First-principles data

Crystal, Symmetry, Case, Theory, Remark, Result, lab value
chalcopyrite CuBSe2, I-42d, -, Boltzmann equation in r²SCAN, -, "r2SCAN BTE coherent share of κ_lat at 300 K 3.00 %; κ_L anisotropy (max/min) at 300 K from the r²SCAN phonon BTE 1.15; lowest directional κ_L at 300 K (r2SCAN, phonon BTE) 6.92 W/(m K); mean ratio of phonon line width to phonon frequency at 300 K (DFT-BTE, r2SCAN) 1.40 %; directionally averaged lattice contribution to the thermal conductivity at 300 K (DFT, r2SCAN) 7.27 W/(m K)", -
Na4Sr2SiAs4, Cc, "gap: HSE06, wavelength: 365, pitch: 164, height: 292", an index that was given by hand, with an index that was given by hand, flat-lens zone efficiency at λ = 365 nm 12.2 %; film refractive index at 365 nm 3.00; optical constant k of the film at 365 nm 1.20, -
trigonal Sc3PdCu8, P3m1, -, r2SCAN, -, shear elastic modulus 50 GPa; tensile modulus 134 GPa, -
L10 FePd, P4/mmm, -, r2SCAN, -, formation energy from the elements -0.12 eV atom⁻¹, -
orthorhombic MoCoB2, Pnma, -, PBEsol, -, density 8.20 g cm⁻³; E_hull (compound itself excluded from the hull) 55 meV per atom; DOS at the Fermi level 0.66 per eV per atom, -
orthorhombic YOsB2, Pnma, -, r2SCAN, -, formation energy from the elements -0.62 eV atom⁻¹, -
orthorhombic TaFeGe, Pnma, (013) facet, r2SCAN, -, WF 4.40 eV, -
monoclinic Cu2MgSiSe2S2, C2, -, "a learned potential, harmonic, on a structure that the potential relaxed and DFT didn't", -, "wavenumber of the lowest-lying q = 0 optical phonon computed with an ML potential (negative for an unstable mode) 69 1/cm; highest Γ-point phonon frequency without LO-TO splitting (machine-learning potential) 512 1/cm; lowest vibrational wavenumber among modes that double the unit cell (machine-learned force field, negative when imaginary) 50 1/cm; MLIP minimum phonon frequency ω_min (negative if imaginary, otherwise 0) 0 1/cm; maximum phonon frequency (machine-learning potential) 544 1/cm; first moment of the normalised phonon DOS from a machine-learned potential 219 1/cm", -
trigonal ordered Mg0.5Hg0.5Se0.5S0.5, P3m1, -, r²SCAN+rVV10, -, mean atomic volume 25.8 Å³ per atom, -
orthorhombic ScTaC, Pmmn, -, r2SCAN, -, net magnetization 0.00 μB/atom, -
wurtz-stannite Cu2CdSiS4, -, -, r²SCANh, -, theoretical bandgap 2.18 eV, "band gap = 2.45 eV (wurtz-stannite, 300 K, indirect)"
tetragonal LaPdGa6, P4/mmm, -, "phonons alone in r²SCAN, at 300 K", -, mean free path of conduction electrons at 300 K with the r2SCAN meta-GGA 8.0 nm, -